| crystal | symmetry | functional | result |
|---|---|---|---|
| AgYAsBr | P-3m1 | r2SCAN+rVV10 | ρ 5.76 g/cm³; cohesive energy per atom 4.26 eV per atom |
| Ti8Nb3SbO26 | P2/m | DFT (r2SCAN) | ρ 4.10 g/cm³; formation energy ΔE$_{cp}$ relative to the most competing phases 43 meV atom⁻¹; cohesive energy per atom 6.50 eV per atom |
| Ga$_8$SbAs$_7$ | F-43m | DFT (r2SCAN) | ρ 5.33 g/cm³; formation energy ΔE$_{cp}$ relative to the most competing phases 18 meV atom⁻¹; cohesive energy per atom 3.23 eV per atom |
| SnZr$_2$ | P6$_3$/mmc | DFT (r2SCAN) | ρ 7.55 g/cm³; formation energy ΔE$_{cp}$ relative to the most competing phases 30 meV atom⁻¹; cohesive energy per atom 5.41 eV per atom; N(E$_F$) 0.24 per eV per atom |
| Hf$_2$CaSrO$_6$ | P4$_2$mc | r2SCAN+rVV10 | ρ 7.36 g/cm³; formation energy ΔE$_{cp}$ relative to the most competing phases 6 meV atom⁻¹; cohesive energy per atom 7.17 eV per atom |
| Sm3Ru4Ge13 | Pm-3n | DFT (r2SCAN) | ρ 8.07 g/cm³; formation energy ΔE$_{cp}$ relative to the most competing phases 70 meV atom⁻¹; N(E$_F$) 0.36 per eV per atom |
| MoTa$_2$As | P4/nmm | r2SCAN+rVV10 | ρ 13.07 g/cm³; formation energy ΔE$_{cp}$ relative to the most competing phases 93 meV atom⁻¹; cohesive energy per atom 6.72 eV per atom; N(E$_F$) 0.35 per eV per atom |
| Cu$_2$Ca$_4$Te$_3$ | P-3m1 | DFT (PBEsol) | ρ 4.62 g/cm³; formation energy ΔE$_{cp}$ relative to the most competing phases 63 meV atom⁻¹; N(E$_F$) 0.13 per eV per atom |
| Y$_3$C | C2/m | r2SCAN+D4 | ρ 4.48 g/cm³; formation energy ΔE$_{cp}$ relative to the most competing phases 53 meV atom⁻¹; N(E$_F$) 0.63 per eV per atom |
| CoTc$_2$V$_2$Ti | Pmma | DFT (r2SCAN) | ρ 8.28 g/cm³; formation energy ΔE$_{cp}$ relative to the most competing phases 24 meV atom⁻¹; cohesive energy per atom 5.62 eV per atom; N(E$_F$) 0.40 per eV per atom |
| In$_8$Ag$_2$As$_7$Te$_3$ | Cm | DFT (r2SCAN) | ρ 5.67 g/cm³; formation energy ΔE$_{cp}$ relative to the most competing phases 37 meV atom⁻¹; cohesive energy per atom 2.92 eV per atom; N(E$_F$) 0.20 per eV per atom |
| HgFe2O4 | Fd-3m | r2SCAN+U | ρ 7.31 g/cm³; formation energy ΔE$_{cp}$ relative to the most competing phases 64 meV atom⁻¹ |
| PdHf | Cmcm | DFT (r2SCAN) | ρ 12.80 g/cm³; formation energy ΔE$_{cp}$ relative to the most competing phases -8 meV atom⁻¹; cohesive energy per atom 5.92 eV per atom; N(E$_F$) 0.57 per eV per atom |
| pyrite-type CdS$_2$ | Pa-3 | DFT (LDA) | ρ 4.89 g/cm³; formation energy ΔE$_{cp}$ relative to the most competing phases 31 meV atom⁻¹ |
| Co6O7 | C2/m | r2SCAN+U+rVV10 | ρ 5.83 g/cm³; formation energy ΔE$_{cp}$ relative to the most competing phases 138 meV atom⁻¹ |
| Zr$_7$ThLa$_6$N$_{14}$ | R-3 | DFT (r2SCAN) | ρ 7.73 g/cm³; cohesive energy per atom 6.64 eV per atom; N(E$_F$) 0.262 per eV per atom |